| Formula | Case | Method | Remark | Result |
|---|---|---|---|---|
| reaction Cu(iPr-amd)* → Cu(CH3CH(CH2)NC(CH3)NCH(CH3)CH3)* + H* on Al-terminated θ-CuAl2(001) | iPr-amd: N,N'-diisopropylacetamidinate | RPBE//rev-vdW-DF2 | this method puts whole depositions too far uphill | ΔE of reaction with adsorbates at infinite separation 0.29 eV |
| unsupported ($\bar{1}$11) nanosheet comprising 5 cationic layers of m-HfO$_{2}$ (P21/c) | H$_{2}$O coverage of 4 per 44 Å² on each side | r²SCAN+rVV10 | not checked against measurements; some molecules are loosely bound and turn easily; sensitive to the arrangement of H | average bond length of 2-fold cation-coordinated OH at the termination with the lower vacuum level 2.18 angstrom; mean q$_{Bader}$ of OH bound to 2 cations (face with lower E$_{vac}$) -0.69 e; mean Bader charge of H2O bound to no cations (at the face with the lower vacuum level) -0.02 e; average bond length of 1-fold cation-coordinated H$_{2}$O at the termination with the lower vacuum level 2.33 angstrom; avg. Bader charge of 1-fold cation-coordinated H$_{2}$O on the slab face with lower E$_{vac}$ 0.00 e |
| amorphous InGaZnO4 with 6.9 OH per nm² | surface Zn atom (bonded to H and 3 O; 3.4 Å below the adsorbate-free surface's top heavy atom) beside intact adsorbed SiHCl3, coverage 0.86 per nm² | r²SCAN ΔSCF on r²SCAN+rVV10 geometries | its lab check passed, but had no case like this; one small patch, and a learned potential made the glass; the surface is metastable, as it has a lower form; at best metastable, as a reacted form is lower; a bond of the surface opens | Zn 2p3/2 BE shift from the substrate signal 0.24 eV; initial-state Zn 2p3/2 chemical shift referenced to the substrate signal 0.39 eV; Zn 2p3/2 final-state shift vs. the substrate line -0.15 eV |
| aqueous Si(OH)$_{2}$F-OSiH$_{3}$ + F⁻ reaction (Si–O cleavage, SiO$_{2}$ cluster model) | 3 additional explicit H₂O, etchant at 1 mol L⁻¹, associative reaction path | PBE0-D3(BJ)/SMD//B3LYP-D4 | this method missed its lab check | G$_{rel}$ of the reactant complex (RC) at 25 °C, with the infinitely separated reactants set to zero 5.2 kJ/mol; free energy of the Si–F bond-forming transition state TS1 relative to the isolated reactants at 25 °C 27.2 kJ/mol; ΔG of the adduct intermediate with respect to the separate reactants at 25 °C 5.1 kJ/mol; Gibbs free energy of TS2 (Si–O bond cleavage) relative to the separated reactants at 25 °C 58.6 kJ/mol; free energy of the product complex with respect to the isolated reactants at 25 °C 15.4 kJ/mol |